Calculated properties

When SbAsO4 (I4_1/a) is calculated with r²SCAN, the formation energy per atom is -1.3 eV atom⁻¹. We ran r²SCAN on Hf2Ru (I4/mmm) and found that its formation energy per atom is -0.5 eV atom⁻¹. We ran SevenNet-0 (machine-learned potential) on InZnAsO (R-3m) and found that its formation energy per atom is -0.7 eV atom⁻¹. We ran GGA-PBEsol on Cu2InBS4 (I-4) and found that its formation energy per atom is -0.4 eV atom⁻¹. We ran HSE on BaAlGaO4 (P1) and found that its formation energy per atom is -2.7 eV atom⁻¹. When Hf2ZrWN4 (P3m1) is calculated with r²SCAN, the formation energy per atom is -1.4 eV atom⁻¹. When Mg4Te3S (P-43m) is calculated with GGA-PBEsol, the formation energy per atom is -0.9 eV atom⁻¹. We ran r²SCAN on Ti2W (P-3m1) and found that its formation energy per atom is 0.0 eV atom⁻¹. We ran r²SCAN on zinc tin trioxide (C2/m) (remark: doubtful: it includes the strain energy of another functional's geometry) and found that its formation energy per atom is -1.7 eV atom⁻¹. When Cu2Hg2In2TeS5 (P1) is calculated with r²SCAN, the formation energy per atom is -0.5 eV atom⁻¹. When AgIn3P2Te2 (P-4m2) is calculated with LDA, the formation energy per atom is -0.2 eV atom⁻¹. When Ca2MgSe3 (Cc) is calculated with r2SCAN+rVV10 (remark: doubtful: it includes the strain energy of another functional's geometry), the formation energy per atom is -1.8 eV atom⁻¹.